First-principles data

Compound; Case; Theory; Remark; Energy relative to AbA BcA stacking [meV per unit cell]; Interlayer spacing between the facing atomic planes [Å]; Electrostatic potential step (vacuum above minus below) [mV]
bilayer of PtSSe (Se-Pt-S from the bottom) on H-MoTe2 with its upper layer shifted 1/6 of the cell's long diagonal from AbA AbC stacking; sites lettered from the bottom, anions in capitals, strained to a common lattice, AbA BcA is at 1/3; r²SCAN+rVV10; not checked against measurements; 55.60; 3.765; -818.8